Computed values

clean monoclinic HfO2(-111) slab, surface O atom (bonded to 2 Hf, and to C of the adsorbate; level with the adsorbate-free surface's top heavy atom) beside intact adsorbed acetic acid, adsorbate coverage of 0.76 per nm²
functional: r²SCAN on r²SCAN+rVV10 geometries
remark: at best metastable, as a reacted form is lower
Bader charge of O (ground state): -1.26 e
Bader charge of O (with the core hole, counting its charge): -0.75 e

quartz (silica) (P3221), interstitial sodium neighboring a boron-on-silicon substitution, charge 0, atom: O with 1 B at 1.51 Å, 1 Si at 1.60 Å and 1 Na at 2.20 Å, 1.5 Å from the defect
functional: r2SCAN
Bader charge of O (ground state): -1.62 e
change in the Bader charge of O (from the perfect crystal): 0.01 e